{"compound": "reaction RhH(PF3)4(g) + AlI3(g) + H2(g) → RhAl(s) + 4 PF3(g) + 3 HI(g)", "method": "rev-vdW-DF2", "remark": "this method missed its lab check, putting depositions too far uphill", "electronic energy change of the reaction, ΔE [eV]": 2.46, "Gibbs free energy change at 200 °C for gaseous reactants and products each at 1 bar [eV]": -0.72, "Gibbs free energy change at 300 °C for gaseous reactants and products each at 1 bar [eV]": -1.31, "Gibbs free energy change at 400 °C for gaseous reactants and products each at 1 bar [eV]": -1.89}
{"compound": "alpha-Al₂O₃", "space_group": "R-3c, #167", "system": "aluminum monovacancy, charge -2, spin 1/2, about C1 symmetry, nucleus: Al with 6 O at 1.86 to 1.94 Å, 1.89 Å from the atom with the most spin", "method": "PBEsol on HSE06 geometries", "remark": "the isotropic part lacks core polarization", "isotropic hyperfine parameter a for ²⁷Al [MHz]": -15.0, "axial hyperfine coupling constant b of ²⁷Al with A∥ = a + 2b [MHz]": 0.73}